Computed values

| formula | space group | system | method | remark | result |
|---|---|---|---|---|---|
| AgGePH3I3 | Cc | carriers: holes | hybrid DFT (HSE06) | - | hole mass in HSE06, in the lightest direction 0.49 mₑ; hole mass in HSE06, in the heaviest direction 0.82 mₑ; assured density-of-states mass of the holes in HSE06 0.60 mₑ; complexity factor of the holes in HSE06 0.9; assured complexity factor of the holes in HSE06 0.9; least vertical distance from the holes' band to the next, near its edge, in HSE06 0.21 eV |
| LuHfTiRu₃ intermetallic | P3m1, no. 156 | - | DFT (r2SCAN) | - | density 11.86 g/cm³; energy above competing phases 53 meV/atom; cohesive energy 6.40 eV/atom; states at Fermi level 0.26 per eV per atom |
| VS | Pnma | - | BEEF-vdW | - | largest atomic moment 0.74 μB; magnetisation 0.00 T; size of the spin polarisation at Fermi level 0.00 %; lead of parallel spins over the best other order -10 meV per magnetic atom |
| copper selenophosphate | I4̄2m, no. 121 | - | the study of doping limits (r2SCAN, against HSE06's band edges) | - | p-type doping limit above the valence-band top -1.00 eV; n-type doping limit below the conduction-band bottom 0.50 eV |
| KPt4 | R-3m | - | DFT (r2SCAN) | - | shear modulus 66 GPa; Young's modulus 172 GPa |
| yttrium aluminum sulfide (YAl₃S₆) | P4/ncc, no. 130 | - | hybrid DFT (HSE06) | - | calculated least direct gap 4.12 eV |
| sodium chromium fluoride (NaCrF₆) | P1̄, no. 2 | (101)-oriented surface | r2SCAN+U+rVV10 | - | ionization potential 8.67 eV |
| La₃ThO₆I | Cmcm, no. 63 | - | DFT (r2SCAN) | - | mean surface energy of the equilibrium shape 0.46 J/m²; share of the equilibrium shape on its main form of face 60 %; flatness of the equilibrium shape 1.48; elongation of the equilibrium shape 1.62; sphericity of the equilibrium shape 0.80; formation energy of a 5 nm particle -3.521 eV per atom |
| ordered Cd₀.₂₅Zn₀.₇₅Te | P4̄3m, no. 215 | Sb-on-Te substitution | the study of a defect (r2SCAN+rVV10, along one configuration coordinate) | - | defect's Huang-Rhys factor 13.6; room-temperature width of the acceptor's emission band 0.27 eV |
| Cs₈Na₄La₄H₈OF₁₄ | Pmm2, no. 25 | - | an estimate of Ce³⁺'s light (r2SCAN+U ΔSCF and a learned potential's force constants, scaled to measurement) | - | estimated energy of Ce³⁺'s 5d-4f emission 1.62 eV |
| CaCd2ZnTe4 | I-4 | - | HSE06+D3 | - | net magnetic moment 0.00 μB per atom |
| Dy₄O₅S | P3̄m1, no. 164 | - | DFT (r2SCAN) | - | electronic permittivity behind the polarons 4.52; static permittivity behind the polarons 16.2; mean energy of the longitudinal polar phonons 60 meV |
| dimolybdenum phosphide | Pnma, no. 62 | - | DFT (r2SCAN) | - | density 8.42 g/cm³; energy above competing phases 161 meV/atom; cohesive energy 5.20 eV/atom; states at Fermi level 0.50 per eV per atom |
| Cu6Cd5PdAl6S18 | Cm | - | r2SCANh | - | volume 20.3 Å³ per atom |
| zirconium manganese germanide (Zr₂MnGe₂) | P4/mbm, no. 127 | - | DFT (r2SCAN) | - | mean energy of a set of vacancies 1.95 eV |
| pyrochlore In₂Ru₂O₇ | - | - | DFT (r2SCAN) | the magnetic order is undecided | net magnetic moment 0.00 μB per atom |